Calculated properties

- Al2RuCu2 (space group I4/mmm): DFT-LDA density of states within about 0.2 eV of the Fermi level 0.296 states/eV per atom
- CoFe (space group Pmma): r2SCAN meta-GGA (remark: not the ground state) density of states within about 0.2 eV of the Fermi level 0.968 states/eV per atom, mean Fermi velocity 2.655 10⁵ m/s, spin polarisation near the Fermi level -76.81 %, largest spin moment on one atom 2.853 μB [observed: CoFe (Pm-3m): ordered moment 2.8 μB (for Fe, ordered alloy, approximate, neutron diffraction and magnetization)]